crystal	space group	case	functional	result
MgCd2S2Se	I-4m2	+1.6% biaxial strain in the (001) plane	DFT-r2SCAN	strain-induced change in total energy 1.702 meV/atom; avg. in-plane stress (+ = tension) 0.695 GPa
Ge2N2O	Cmc21	+1% uniaxial strain along [010]	DFT-r2SCAN	strain-induced change in total energy 0.642 meV/atom; uniaxial stress σ (positive in tension) 1.500 GPa
diamond (C)	-	-2.4% uniaxial strain along [111]	GFN1-xTB (tight binding)	strain-induced change in total energy 13.50 meV/atom; uniaxial stress σ (positive in tension) -32.83 GPa
ordered Si0.1Ge0.9	I-4m2	+1.6% uniaxial strain along [110]	AM05	strain-induced change in total energy 1.658 meV/atom; uniaxial stress σ (positive in tension) 1.567 GPa
rock salt SrO	-	-0.5% uniaxial strain along [110]	SG4	strain-induced change in total energy 0.227 meV/atom; uniaxial stress σ (positive in tension) -0.717 GPa
AgGaO2	I-42d	+2.4% uniaxial strain along [110]	SevenNet-0 (machine-learned potential)	strain-induced change in total energy 1.673 meV/atom; uniaxial stress σ (positive in tension) 1.572 GPa
Al3GaP2As2	Amm2	+0.8% uniaxial strain along [100]	r2SCAN-L	strain-induced change in total energy 1.663 meV/atom; uniaxial stress σ (positive in tension) 0.875 GPa
InS	R-3m	-3% biaxial strain in the (0001) plane, other dimensions held	DFT (LDA)	strain-induced change in total energy 16.25 meV/atom; avg. in-plane stress (+ = tension) -3.680 GPa